Calculated properties

Ni2Cl3Br (space group C2/m) / rev-vdW-DF2 / hole effective mass (harmonic mean over directions) 1.069 mₑ / maximum site-projected spin moment 1.425 μ_B
monoclinic AgAuIn2N2I2 (space group C2) / r2SCAN (remark: doubtful: it includes the strain energy of another functional's geometry) / E_mix (ref. AgInNI and AuInNI, both I212121) -6.968 meV atom⁻¹
α-Cr2O3, Mn replacing Cr, 1-in-16 replacement / r2SCAN / a-axis lattice constant 4.959 angstrom / cell length c 13.67 angstrom / ⟨d⟩ from the doped site to its 6 NNs 2.013 angstrom / per-atom volume change ΔV/V0 0.243 %
Ni3S4 (space group Fd-3m), neutral S vacancy, 28-atom cell, S-rich / PET-MAD-S 1.6 (machine-learned potential) / E_form 1.85 eV
orthorhombic InAl2As2Sb (space group Imm2), Pb replacing Al (next to 4 As), 1-in-10 replacement / r2SCAN (remark: doubtful: the moment doesn't fit the electron count, so bands are partly filled on this k-mesh) / net spin magnetic moment per cell 0.758 μ_B / maximum site-projected spin moment 0.070 μ_B
rhombohedral BiSbSeTe2 (space group R3m), nanosheet, 2L / optB88-vdW / average electron effective mass 0.11 mₑ
HfSnSeS3, nanosheet / PBE / computed band-gap energy 0.24 eV
rhombohedral LaGaO3, (11-20) surface, film thickness 11.1 Å / PBEsol / mean nearest-neighbour distance 2.026 angstrom / z_max − z_min of the slab's atomic positions 10.22 angstrom / min. internuclear distance 1.886 angstrom